Simulation summary

PET-OMAD-S (machine-learned potential) predicts that MoW₂Nb in F4̄3m has an arithmetic mean of the Voigt and Reuss shear moduli of 94.31 GPa, an aggregate Young's modulus Y (VRH) of 251.4 GPa, an elastic stiffness c11 of 397.8 GPa, an elastic stiffness c12 of 177.2 GPa, an elastic stiffness c44 of 84.94 GPa and a polycrystalline Poisson's ratio ν (Hill average) of 0.333.

PET-MAD-S 1.6 (machine-learned potential) gives W2TiSi2C5 in R3m (+3% uniaxial strain along [0001]) (remark: without LO-TO splitting) a highest-frequency Γ mode without LO–TO splitting of 758 1/cm.

rVV10 predicts that Ga₂Ti₆BC in Fm3̄m has a formation energy per atom of -0.48 eV atom⁻¹.

HISS gives SnGeAs2 in I-42d (remark: doubtful: it relaxed to a cell whose proportions differ from the given one's by over 8%) a computed bandgap energy of 0.00 eV.